Calculated properties

Task: estimate the PBEsol+DMFT result for a neutral Pt vacancy (site 2 of 5) in VPt12Au3 (P4/mmm) (32-atom cell).
Answer: highest long-lived on-site d-electron moment in the paramagnetic (PM) phase 0.738 Bohr magnetons and max. instantaneous d moment 1.988 Bohr magnetons

Q: What does PBEsol+DMFT give for a neutral In interstitial in Y3Rh4In7 (P-1) (28-atom cell)?
A: The highest long-lived on-site d-electron moment in the paramagnetic (PM) phase is 0.061 Bohr magnetons and the max. instantaneous d moment is 1.158 Bohr magnetons.

Task: estimate the PBEsol+DMFT result for ZrPd2In (Fm-3m).
Answer: highest long-lived on-site d-electron moment in the paramagnetic (PM) phase 0.006 Bohr magnetons, max. instantaneous d moment 0.757 Bohr magnetons and quasiparticle mass enhancement factor m*/mb 1.015

Task: estimate the PBEsol+DMFT result for a Hg-for-Ag substitution in CrAg3Se4 (P-43m) (1 in 12).
Answer: highest long-lived on-site d-electron moment in the paramagnetic (PM) phase 2.158 Bohr magnetons and max. instantaneous d moment 2.704 Bohr magnetons

Q: What does PBEsol+DMFT give for VW2CN2 (P3m1)?
A: The highest long-lived on-site d-electron moment in the paramagnetic (PM) phase is 0.086 Bohr magnetons and the max. instantaneous d moment is 1.723 Bohr magnetons.

Task: estimate the PBEsol+DMFT result for a neutral Zn vacancy (14-fold site) in YCo2Zn10 (C2/m) (26-atom cell).
Answer: highest long-lived on-site d-electron moment in the paramagnetic (PM) phase 0.663 Bohr magnetons and max. instantaneous d moment 1.455 Bohr magnetons

Task: estimate the PBEsol+DMFT result for the (111) surface of CoPt3 (Pm-3m) (4.4 Å film).
Answer: highest long-lived on-site d-electron moment in the paramagnetic (PM) phase 1.851 Bohr magnetons and max. instantaneous d moment 2.023 Bohr magnetons

Q: What does PBEsol+DMFT give for a Li-for-Mo substitution in 2H-MoSe2 (P6_3/mmc) (1 in 8)?
A: The highest long-lived on-site d-electron moment in the paramagnetic (PM) phase is 0.372 Bohr magnetons and the max. instantaneous d moment is 1.797 Bohr magnetons.

Task: estimate the PBEsol+DMFT result for a P-for-S substitution (site 1 of 3) in La3MnGaS7 (P6_3) (1 in 14) (remark: not the ground state).
Answer: highest long-lived on-site d-electron moment in the paramagnetic (PM) phase 4.513 Bohr magnetons and max. instantaneous d moment 4.572 Bohr magnetons

Q: What does PBEsol+DMFT give for In substituting for Mn in TlCuMnSe2 (I-4m2) (1 in 5) (remark: not the ground state)?
A: The highest long-lived on-site d-electron moment in the paramagnetic (PM) phase is 4.687 Bohr magnetons and the max. instantaneous d moment is 4.722 Bohr magnetons.

Task: estimate the PBEsol+DMFT result for a Ti-for-In substitution (site 2 of 5) in In5AlP2As4 (P3m1) (5% Ti).
Answer: highest long-lived on-site d-electron moment in the paramagnetic (PM) phase 0.867 Bohr magnetons and max. instantaneous d moment 1.649 Bohr magnetons

Q: What does PBEsol+DMFT give for Sc3Zr3MnBi2 (P-62m)?
A: The highest long-lived on-site d-electron moment in the paramagnetic (PM) phase is 1.214 Bohr magnetons, the max. instantaneous d moment is 2.361 Bohr magnetons and the quasiparticle mass enhancement factor m*/mb is 1.299.